r2SCAN run on V0.75Mo2.25B2 [#127], random solid solution finished: mixing energy = -20.2 meV/atom, interaction parameter = -0.179 eV per shared site, density = 8.33 g/cm³, volume above Vegard's law = 0.4 %
r²SCAN+U run on iron(III) selenate (Fe2(SeO4)3) [#14], (010) face, terminated by O (out of Se2O3) over 2 O, O, half a plane of Se, O, Se2O2 (out of Se2O3), O, 2 O, 2 Fe, O, 2 O, O, 2 Fe, 2 O, O, Se2O3, O, 2 O, O and 2 Se finished: moment within spheres of topmost atoms (Fe) = 3.80 μB
r2SCAN run on Ca2 Pt1 Zn6 [#164], (0001) face, terminated by 3 Zn over Ca finished: outer atoms move out from slab middle (Zn) = 0.09 Å
HSE06 run on Ba2 P2 Si1 [#14], (011) face, terminated by Ba over BaP, from the bulk band edges finished: ionization potential = 2.20 eV
HSE06 run on zincblende zinc sulfide [#216], complex formed by a sulfur vacancy defect and a sulfur vacancy defect finished: transition level above valence band (+4/+2) = 0.58 eV, transition level below conduction band (+4/+2) = 2.79 eV, transition level above valence band (+2/0) = 1.65 eV, transition level below conduction band (+2/0) = 1.73 eV, transition level above valence band (0/-2) = 2.88 eV, transition level below conduction band (0/-2) = 0.50 eV
r²SCAN+rVV10 run on Au2 F8 Mg1 [#12] finished: layer thickness between outermost nuclei = 2.91 Å, layer spacing in the crystal = 5.19 Å, shortest contact between layers = 2.60 Å
r²SCAN with HSE06 band edges run on α-calcium metasilicate [#15], fluorine at the oxygen position, site 8f at 0.15 0.15 0.19 finished: transition level above valence band (+1/-1) = 4.98 eV, transition level below conduction band (+1/-1) = 1.55 eV
r2SCAN run on α-cesium pentaborate, (100) face, terminated by O over O and BO finished: filled surface states above valence top = 0.41 eV, tensile surface stress averaged over directions = 0.1 N/m
r²SCAN with HSE06 band edges run on ordered inverse spinel magnesium gallate [#91], lithium at the magnesium position, in the growth that favours it most finished: formation energy with Fermi level in mid gap = 0.93 eV
HSE06 run on Ag2CdSnSe3S [Cm], (111) surface, ending in Se over Sn, from the bulk band edges finished: electron affinity = 5.05 eV
r²SCAN with HSE06 band edges run on Mg1 O6 Pd2 Pt1 [#65], nitrogen at the oxygen position, site 8p at 0.21 0.37 0, in equilibrium with the phases into which the crystal would decompose finished: formation energy with Fermi level at valence band top (charge +1) = 3.52 eV, formation energy with Fermi level at valence band top (charge 0) = 3.14 eV, formation energy with Fermi level at valence band top (charge -1) = 3.37 eV
r²SCAN+U run on O4 Ta1 V1 [#13], (111) face, terminated by O over O and O finished: outer atoms move out from slab middle (O) = -0.10 Å
r²SCAN+rVV10 with HSE06 band edges run on P1 S1 Sc1 Se3 [#2], scandium vacancy defect finished: transition level above valence band (-1/-2) = 1.55 eV, transition level below conduction band (-1/-2) = 0.45 eV, transition level above valence band (-2/-3) = 1.71 eV, transition level below conduction band (-2/-3) = 0.29 eV
r²SCAN+rVV10 run on antifluorite rubidium oxide, (110) face, terminated by half a plane of Rb2O over Rb2O finished: outer atoms move out from slab middle (Rb) = -0.04 Å, outer atoms move out from slab middle (O) = -0.39 Å
HSE06 run on zinc oxide (ZnO), complex formed by tin at the zinc position and sulfur at the oxygen position (remark: shallow levels aren't counted) finished: highest stable charge = 2 e, lowest stable charge = 0 e
r2SCAN run on Ca10 O24 P6 Se1 [#147], (01-11) face, terminated by half a plane of O over half a plane of Ca, half a plane of O and O finished: surface energy = 0.85 J/m²
r²SCAN with HSE06 band edges run on ordered In0.5Al0.5N [#33], nitrogen vacancy defect, site 4a at 0.1 0.15 0.41 finished: transition level above valence band (+3/+2) = 0.62 eV, transition level below conduction band (+3/+2) = 2.16 eV, transition level above valence band (+2/+1) = 0.68 eV, transition level below conduction band (+2/+1) = 2.10 eV, transition level above valence band (+1/0) = 2.75 eV, transition level below conduction band (+1/0) = 0.03 eV
r2SCAN run on W1.25Nb3.75Si3 [#140], random solid solution finished: mixing energy = -3.4 meV/atom, interaction parameter = -0.029 eV per shared site, density = 8.86 g/cm³, volume above Vegard's law = -0.2 %
HSE06 run on ordered Sn0.5Ge0.5O2 [#65], tin vacancy defect finished: transition level above valence band (-3/-4) = 2.17 eV, transition level below conduction band (-3/-4) = 0.80 eV
r2SCAN run on La3Rh4Ga2Si2 [Immm], (100) surface, ending in La3Rh4Ga2Si2 over La3Rh4Ga2Si2 finished: tensile surface stress averaged over directions = 1.3 N/m
r²SCAN with HSE06 band edges run on Cu2 Hf1 Se3 [#12], gadolinium at the copper position, site 4i at 0.29 0 0.56, in the growth that favours it most finished: formation energy with Fermi level in mid gap = 1.82 eV
r2SCAN run on TbCu4Al8 [I4/mmm], (100) surface, ending in half a plane of Al over Al and 4 Cu and, on the other side, ending in half a plane of Al over TbAl4 finished: mean surface energy = 1.19 J/m², mean tensile surface stress averaged over directions = 2.4 N/m
r²SCAN+rVV10 with HSE06 band edges run on Ge1 S7 Sb4 [#11], tin at the antimony position, site 2e at 0.85 0.25 0.45, in the growth that favours it most (remark: further charges may be stable) finished: formation energy with Fermi level in mid gap = 0.27 eV
r2SCAN run on strontium gallate (SrGa2O4) [#14], self-trapped electron polaron (remark: no self-trapped carrier was found) finished: trapping energy = 0.00 eV